Simulation summary

PBE run on YIrAl in No. 74 finished: DOS near EF (about ±0.4 eV) = 0.636 states/eV per atom